HSE06-D3(BJ) on r2SCAN+rVV10 geometries gives a parallel bilayer of InSe in AbbA AbbA stacking (-2% equibiaxial strain, bottom-up stacking notation, uppercase anions) (remark: not checked against measurements; sensitive to the layer spacing, which this method didn't relax) a total energy minus that of the AbbA BccB stacking sequence of 126.65 meV per unit cell.